DFT results

With rev-vdW-DF2, we obtain for Mn₂InAl (No. 123) an E_form of 0.0 eV/atom.
Calculations on WMo₂ (No. 2) with r²SCAN yield a lowest q = 0 optical phonon frequency ν_opt (minus sign if imaginary) of 123.4 1/cm.
With AK13, we obtain for SrCa3Te2S2 (Cmmm) (+1.5% biaxial strain in the (001) plane) a calculated E_gap of 3.0 eV.
Calculations on BaMgCu₂ (No. 166) (on the lattice of BaMgAu2) with HSE (remark: without LO-TO splitting) yield an ω_max(Γ) of 225 1/cm.